r²SCAN gives a Zn atom (bonded to 4 O; 3.95 Å from the defect) at an O vacancy holding one H (charge +1; as H on metal; the missing O was bonded to 2 Ga and 2 Zn; nearest metals Zn at 1.6 Å, Zn at 2.2 Å, Ga at 2.3 Å, Ga at 2.6 Å and Ga at 3.5 Å) in amorphous phase of InGaZnO4 (3 K/ps quench) (remark: such values missed their lab check; a learned potential made the glass) a ⁶⁷Zn NMR quadrupolar coupling parameter C_Q of -13.7 MHz and a quadrupolar asymmetry parameter ηQ of 0.77.